## bare Ru(0001) surface, reaction MoCp2H2 → MoH(C5H5)2* + H* (MoCp2H2 = bis(cyclopentadienyl)dihydridomolybdenum), supercell area 1.01 nm², p_gas = 10 Pa
transition-state theory on optB88-vdW//r2SCAN+rVV10 results
remark: r2SCAN+rVV10 missed its lab check on sticking probabilities; a higher saddle may lie on the way; a lower path may exist; a structure isn't fully relaxed; assumes that the H is carried off; crowded by its periodic images; the adsorbed molecule has a nearly broken bond; with estimated vibrations
log10(r_net / s⁻¹) per site at 150 °C, competing reactions neglected: -4.8
log10(r_net / s⁻¹) per site at 250 °C, competing reactions neglected: -1.4
log10(r_net / s⁻¹) per site at 350 °C, competing reactions neglected: 0.9
log10(r_net / s⁻¹) per site at 450 °C, competing reactions neglected: 2.6

## wurtzite GaN (P63mc), interstitial Ni, charge +2, spin 1, about C3v symmetry, nucleus: Ga with 4 N at 1.93 to 2.01 Å, 3.93 Å from the atom with the most spin, mean of 3 alike
HSE results
remark: the isotropic part lacks core polarization
principal value of A(⁶⁹Ga) closest to zero: 4.95 MHz
gallium-69 hyperfine parameter along the principal axis of second-strongest coupling: 5.23 MHz
largest-magnitude principal value of the ⁶⁹Ga hyperfine tensor: 9.76 MHz